compound	symmetry	case	method	remark	result
BiTlNa2I6	R3	-	PBEsol	doubtful	CBM effective mass 0.68 m0
beta-divanadium nitride	P-31m	-	r2SCAN	-	density of states N(E) averaged over approximately E_F ± 0.2 eV 0.519 states/eV per atom
ordered Nb0.5Ta0.5W2	Cmmm	-	PBEsol	-	longitudinal sound velocity v_l (polycrystalline) 5.093 km/s; polycrystalline transverse sound velocity 2.709 km/s; Debye temperature from elastic wave velocities 356.0 K
SnZrFeLiO6	R3	-	mBJ	not the ground state	net spin moment 0.50 μB per atom
Ba3As2P4N8O6	P-1	-1.2% uniaxial strain along [001]	PBEsol	-	computed direct gap E_g,dir 3.636 eV
Cd8S6SeTe	R3m	-2% uniaxial deformation along [0001]	r2SCAN	-	average transverse strain 0.625 %
PbSnAcKSe4	I-4m2	-	mBJ	-	harmonic average of the effective mass of holes over crystal directions 0.144 m0
Al3GaIn2As4Sb2	Cm	-	HISS+SOC	-	computed energy band gap 0.63 eV
GaAlBaPo4	I222	-	PET-MAD-S 1.6 (machine-learned potential)	-	polycrystalline transverse sound velocity 1.421 km/s; Debye temperature from elastic wave velocities 139.3 K
ZnLuPO	R-3m	-	PBEsol	-	lowest Γ-point phonon frequency excluding acoustic modes (imaginary reported as negative) 79.67 cm⁻¹
ordered Mg0.6Zn0.4Se	C2/m	-	MACE-MPA-0 (machine-learned potential)	-	mean atomic volume 20.2 Å3/atom
GaRhSc	P-6m2	-	LAK	-	mean atomic volume 17.4 Å3/atom